* Bi4SnSiO10 (Cm): AM05 (remark: doubtful: it includes the strain energy of another functional's geometry) alloy formation enthalpy from the Cmc21 parent compounds Bi₂SnO₅ and Bi₂SiO₅ 14.93 meV per atom